At the DFT (PBEsol) level, Ti5VC6 (No. 12) (remark: without LO-TO splitting) shows a top zone-centre optical mode of 738 cm⁻¹.

According to AM05, TiTa2Co9 (No. 65) has an E_form of -0.29 eV per atom.

At the DFT (PBEsol) level, ordered Zn0.25Cd0.75S (No. 215) shows a bulk modulus K of 65 GPa.

According to DFT (PBE), ordered ScHf2.5Zr0.5N (No. 38) has a V/N of 18.7 A^3/atom.